BaTe3 (space group P-421m); r²SCAN; hole effective mass in the heaviest direction 2.18 m_e; energy separation to the next band at the valence band maximum 0.31 eV; minimum splitting between the top two valence bands near the VBM 0.00 eV; energy separation between the VBM and the opposite-spin valence band edge 0.00 eV
ordered CdTe0.8Se0.2 (space group I-4); r2SCAN+rVV10; hole effective mass in the heaviest direction 0.64 m_e; energy separation to the next band at the valence band maximum 0.00 eV; minimum splitting between the top two valence bands near the VBM 0.00 eV; energy separation between the VBM and the opposite-spin valence band edge 0.00 eV